## AuCuIn2Bi4 [P3m1], +1% biaxial strain in the (0001) plane, other dimensions held
r²SCAN results
mean distance to the nearest neighbour: 2.939 Å
shortest distance from In to its first shell of neighbours: 2.917 Å
longest distance from In to its first shell of neighbours: 3.491 Å

## ZrPd2PtSi4 [Pm], on the lattice of ZrPd2NiSi4
r²SCAN results
mean distance to the nearest neighbour: 2.442 Å
mean distance from the Pt site to its 6 nearest neighbours: 2.448 Å

## Ba2InGaO5 [Cm], (001)-plane biaxial strain: +1%, cell clamped out of plane
r²SCAN results
mean distance to the nearest neighbour: 2.108 Å
shortest distance from Ga to its first shell of neighbours: 1.834 Å
longest distance from Ga to its first shell of neighbours: 2.154 Å

## YHfGe [P4/nmm], in the unit cell of YTiGe
r²SCAN results
mean distance to the nearest neighbour: 2.885 Å
mean distance from the Hf site to its 8 nearest neighbours: 2.862 Å

## Ti3Co2Au3 [P-62m], strained +1.12% in shear between [11-20] and [0001]
r²SCAN results
mean distance to the nearest neighbour: 2.571 Å
shortest distance from Ti to its first shell of neighbours: 2.510 Å
longest distance from Ti to its first shell of neighbours: 2.952 Å

## SrCaY4O8 [Amm2], (001)-plane biaxial strain: +2.4%, cell clamped out of plane
r²SCAN results
mean distance to the nearest neighbour: 2.295 Å
shortest distance from Ca to its first shell of neighbours: 2.328 Å
longest distance from Ca to its first shell of neighbours: 2.328 Å

## Ga3B3As4Sb2 [P3m1], on the lattice of Al3B3As4Sb2
r²SCAN results
mean distance to the nearest neighbour: 2.294 Å
mean distance from the Ga site to its 4 nearest neighbours: 2.433 Å

## lithium rhodate(IV) (Li2RhO3) [Immm], in the unit cell of Li2TaO3
r²SCAN results
mean distance to the nearest neighbour: 2.011 Å
mean distance from the Rh site to its 6 nearest neighbours: 2.015 Å